| formula | system | functional | PE gain (t = 120.14 fs) [eV] | PE gain (t = 169.47 fs) [eV] | PE gain (t = 212.8 fs) [eV] | PE gain (t = 254.72 fs) [eV] |
|---|---|---|---|---|---|---|
| fluorine-modified monoclinic HfO2(-111) (formerly bare, O substituted by 2 F, 3.1 per nm²) | recoil ejection of Hf from the surface, single MD trajectory, 23.71 eV outward normal recoil of Hf (4 Hf-O, 3 Hf-F surface bonds, depth 1.78 Å below the top atom), cell area 1.31 nm², 0 K | r²SCAN molecular dynamics | 14.57 | 14.76 | 15.02 | 14.64 |